Simulation summary

BaMg₂Si [P4/nmm, No. 129] was studied in r2SCAN, where its average interband ε₂ between 800 and 2500 nm equals 14. ZnFeIrO6 [P-31c] was studied in r²SCAN+U shifted to the HSE06 gap, where its ordinary-ray index of refraction at a wavelength of 589 nm equals 4.70 and its refractive index along the c axis at 589 nm equals 3.54.